Task: estimate the rev-vdW-DF2//r2SCAN+rVV10 result for MoO2Cl2 adsorbed on a full inhibitor layer of phenol (bound by phenol + OH* → C6H5O* + H2O; 3.6 per nm²) on OH-terminated amorphous Al2O3 (7.2 OH nm⁻²) (1.11 nm² cell) (remark: not checked against measurements; one patch of a glass that a learned potential made; the slab has a lower form).
Answer: non-dissociative adsorption energy (negative if bound) -0.44 eV

Q: What does rev-vdW-DF2//r2SCAN+rVV10 give for tetrakis(ethylmethylamido)hafnium adsorbed on a full inhibitor layer of pyridine (bound by pyridine → C5H4N* + ½ H2; 4.7 per nm²), less one molecule per cell, on clean Cu(111) (1.48 nm² cell) (remark: not checked against measurements)?
A: The non-dissociative adsorption energy (negative if bound) is -0.89 eV.

Q: What does rev-vdW-DF2//r2SCAN+rVV10 give for MoOF4 adsorbed on OH-terminated amorphous TiO2 (4.1 OH nm⁻²) (1.46 nm² cell) (remark: not checked against measurements; one patch of a glass that a learned potential made)?
A: The non-dissociative adsorption energy (negative if bound) is -1.13 eV.

Task: estimate the RPBE//r2SCAN+rVV10 result for methanethiol adsorbed on bare W(110) (1.13 nm² cell) (remark: not checked against measurements).
Answer: non-dissociative adsorption energy (negative if bound) -0.89 eV

Q: What does HSE06-D3(BJ)//r2SCAN+rVV10 give for Mo(CO)6 adsorbed on a full inhibitor layer of 1,2,4-triazole (bound by triazole + NH2* → C2H2N3* + NH3; 3.4 per nm²), less one molecule per cell, on amorphous Si3N4 with 4.3 NH2 and 4.3 NH per nm² (1.16 nm² cell) (remark: not checked against measurements; one patch of a glass that a learned potential made; the slab has a lower form)?
A: The non-dissociative adsorption energy (negative if bound) is -0.78 eV.

Task: estimate the HSE06-D3(BJ)//r2SCAN+rVV10 result for tricarbonyl(2,3-dimethylbutadiene)ruthenium adsorbed on a full inhibitor layer of acetic acid (bound by AcOH + OH* → C2H3O2* + H2O; 3.4 per nm²) on OH-terminated amorphous SiO2 (4.1 OH nm⁻²) (1.45 nm² cell) (remark: not checked against measurements; one patch of a glass that a learned potential made; the slab has a lower form).
Answer: non-dissociative adsorption energy (negative if bound) -0.78 eV

Q: What does optB88-vdW//r2SCAN+rVV10 give for bis(cyclopentadienyl)nickel adsorbed on bare Ru(0001) (1.01 nm² cell) (remark: not checked against measurements; crowded by its periodic images; the adsorbed molecule has a nearly broken bond)?
A: The non-dissociative adsorption energy (negative if bound) is -3.54 eV.

Q: What does rev-vdW-DF2//r2SCAN+rVV10 give for CF3C2H4SH adsorbed on OH-terminated amorphous HfO2 (6.7 OH nm⁻²) (1.19 nm² cell) (remark: not checked against measurements; one patch of a glass that a learned potential made)?
A: The non-dissociative adsorption energy (negative if bound) is -0.91 eV.

Q: What does optB88-vdW//r2SCAN+rVV10 give for RuO4 adsorbed on bare TiN(100) surface (1.16 nm² cell) (remark: not checked against measurements; the adsorbed molecule has a nearly broken bond)?
A: The non-dissociative adsorption energy (negative if bound) is -7.72 eV.

Task: estimate the r2SCAN+rVV10 result for HfCl4 adsorbed on a full inhibitor layer of acetic acid (bound by AcOH + OH* → C2H3O2* + H2O; 5.7 per nm²) on wurtzite CoO(0001) with 5.7 bridging OH per nm² (a model of cobalt's native oxide) (1.40 nm² cell) (remark: not checked against measurements; includes a rearrangement of the surface).
Answer: non-dissociative adsorption energy (negative if bound) -0.53 eV

Q: What does HSE06-D3(BJ)//r2SCAN+rVV10 give for HfCl4 adsorbed on 4H-SiC(0001), with one OH on each top Si atom (0.98 nm² cell) (remark: not checked against measurements; on the hexagonally stacked one of this polytype's two terraces)?
A: The non-dissociative adsorption energy (negative if bound) is -1.27 eV.

Task: estimate the optB88-vdW//r2SCAN+rVV10 result for ethanol adsorbed on amorphous Ta2O5 with 4.7 OH per nm² (1.27 nm² cell) (remark: not checked against measurements; one patch of a glass that a learned potential made; the slab has a lower form).
Answer: non-dissociative adsorption energy (negative if bound) -1.24 eV

Q: What does HSE06-D3(BJ)//r2SCAN+rVV10 give for (1-ethyl-1,4-cyclohexadiene)(ethylbenzene)ruthenium adsorbed on AlN(0001) with three NH2 and one NH3 per four surface Al atoms (1.00 nm² cell) (remark: not checked against measurements; crowded by its periodic images; the polar slab has an unscreened field)?
A: The non-dissociative adsorption energy (negative if bound) is -0.96 eV.